Calculated properties

We ran r²SCAN+rVV10 on C21H19P (P1) and found that its hull distance is 160 meV atom⁻¹, its E_coh is 5.11 eV per atom and its ρ_calc is 1.32 g/cm3.

We ran DFT (r2SCAN) on La2CdIn5 (I4/mmm) and found that its La-site V_zz is 0.31 ×10²¹ V/m², its quadrupole asymmetry parameter for lanthanum is 0.98, its magnitude of the La quadrupole coupling constant is 1.57 MHz, its highest La NQR frequency is 0.302 MHz, its Cd-site V_zz is 4.31 ×10²¹ V/m² and its quadrupole asymmetry parameter for cadmium is 0.00.

We ran DFT (r2SCAN) on Mn2Co2Ir2AlSi (P-4m2) and found that its colour parameter L* is 73, its color coordinate a* is 1, its CIE 1976 b* coordinate is -4 and its metric chroma C*_ab is 4.

We ran DFT (r2SCAN) on Mg7Zr2 (P-31m) and found that its colour parameter L* is 86, its color coordinate a* is 1, its CIE 1976 b* coordinate is -4 and its metric chroma C*_ab is 4.

We ran DFT (r2SCAN) on KFeNpN3 (P-1) and found that its electron effective mass at 9° from the normal to the bc plane is 0.80 m0, its electron effective mass at 8° from [01−1] is 3.8 m0 and its electron effective mass at 3° from [011] is 39 m0.

When Y2Mg2Fe (I4/mmm) is calculated with DFT (r2SCAN), the 450 nm reflectance is 55 %, the 550 nm reflectance is 59 %, the 633 nm reflectance is 58 % and the 650 nm reflectance is 59 %.

We ran DFT (r2SCAN) on CaZrCo4P4 (P4/mmm) and found that its Zr 4d orbital occupancy per atom is 3.2, its occupied Zr 4d band centre relative to E_F is -3.23 eV, its Co 3d orbital occupancy per atom is 8.0, its occupied Co 3d band centre relative to E_F is -2.43 eV, its P 3p orbital occupancy per atom is 3.8 and its occupied P 3p band centre relative to E_F is -5.37 eV.

We ran r²SCAN+rVV10 on RbBe2ScCl8 (R-3) and found that its cell volume per atom is 23.1 Å³ per atom.

When V7Au (I4/mmm) is calculated with DFT (r2SCAN), the V 3d orbital occupancy per atom is 4.0, the occupied V 3d band centre relative to E_F is -1.52 eV, the Au 5d orbital occupancy per atom is 9.4 and the occupied Au 5d band centre relative to E_F is -6.10 eV.

We ran r²SCAN+rVV10 on Ag2SnTe2S (Cmc2_1) and found that its occupied Te 5s band center relative to the valence band maximum is -11.24 eV, its Te 5p orbital occupancy per atom is 4.5, its occupied Te 5p band center relative to the valence band maximum is -2.58 eV, its S 3p orbital occupancy per atom is 4.7 and its occupied S 3p band center relative to the valence band maximum is -4.07 eV.

We ran DFT (r2SCAN) on RbAgTiF6 (P312) and found that its ΔE_f is -3.04 eV per atom.

We ran r²SCAN+U on NiInO3 (Pnma) and found that its cell volume per atom is 10.2 Å³ per atom.